Si2H6* → 2 SiH3* on Si-precovered Mo(110) (10.7 Si/nm²), 1.12 nm² surface supercell by harmonic transition-state theory on RPBE//rev-vdW-DF2 → common logarithm of the rate constant of the back reaction in s⁻¹ per site, at 300 °C and unit coverages -5.8, base-10 logarithm of the reactive sticking coefficient at 300 °C -13.2
Co(CO)3* → Co(CO)2* + CO* on Co(0001) by harmonic transition-state theory on r²SCAN+rVV10//rev-vdW-DF2 (remark: the same calculation in rev-vdW-DF2 missed its lab check on barriers; the program warned about an electronic state) → common logarithm of the rate constant of the back reaction in s⁻¹ per site, at 300 °C and unit coverages 11.1